First-principles data

crystal & system & theory & calculated smallest valence-to-conduction band gap at the same k-point [eV] \\
\hline
half-Heusler HfPtGe & (110) plane strained biaxially by +2%, remaining dimensions unchanged & HSE06@PBE & 1.460 \\